Simulation summary

| Formula | System | Theory | Remark | Result |
|---|---|---|---|---|
| Ta segregant at the Ti-terminated Ir(111)/TiN(111) coincidence interface | interfacial solute density of one atom per 1.02 nm², 16:13 surface cells in coincidence at 13.9°, TiN side strained by 0.8% and 0.8% | r²SCAN | not checked against measurements; an idealized interface, with no sites tried inside the TiN; the conductor would break within itself first | ΔE_seg^s, bulk Ir substitutional site → TiN fracture surface (negative if segregation is favored) 4.51 eV |
| copper at the coincidence-lattice interface of iridium (111) with the tantalum-terminated (0001) face of WC-type TaN | interfacial solute density of one atom per 1.02 nm², 16:13 surface cells in coincidence at 13.9°, TaN side strained by 2.7% and 2.7% | r²SCAN | not checked against measurements; an idealized interface, with no sites tried inside the TaN; the host has moments that may be an artifact; the conductor would break within itself first | ΔE_seg^s, bulk Ir substitutional site → TaN fracture surface (negative if segregation is favored) -0.62 eV |
| S segregated at the Σ5 (310)[001] symmetric tilt grain boundary in fcc Ir | area per solute atom of 0.94 nm² | r²SCAN | not checked against measurements | solute energy at the most stable free-surface site on either side of the fracture, relative to substitutional solution in bulk Ir (negative = segregates) -5.62 eV |
| Th at the coincidence interface of Ir(111) with bcc Ta(110) | one solute atom per 0.77 nm², matched at 6:5 surface cells, rotated by 19.5°, Ta strained by 0.8% and -1.3% | r²SCAN | not checked against measurements; an idealized interface, with no sites tried inside the Ta; the conductor would break within itself first | solute free-surface segregation energy, Ir fracture surface vs bulk Ir substitutional site (negative if favourable) -4.45 eV |